DFT results

[PBEsol] HfMoN (hafnium molybdenum nitride) in P4/nmm (remark: without LO-TO splitting): highest zone-center phonon = 580 cm⁻¹